{"compound": "Ta2MoN3", "space_group": "R32", "system": "+1% uniaxial strain along [0001]", "method": "GGA-PBEsol", "lowest zone-center optical phonon frequency (negative if imaginary) [1/cm]": 200.0}
{"compound": "HfS2", "space_group": "C2/m", "experiment": "HfS2 (P-3m1): static permittivity 23.1 (in the basal plane, infrared reflectivity)", "method": "GGA-PBEsol", "remark": "doubtful", "εs": 35}
{"compound": "GaCuBeS3", "space_group": "Cm, No. 8", "method": "HSE", "remark": "without LO-TO splitting", "maximum zone-center phonon frequency (no LO-TO splitting) [1/cm]": 587}
{"compound": "SnO2", "space_group": "Ama2, No. 40", "experiment": "SnO2 (rutile, P42/mnm): band gap 3.6 eV (single crystal)", "method": "GGA-PBEsol", "computed bandgap energy [eV]": 2.3}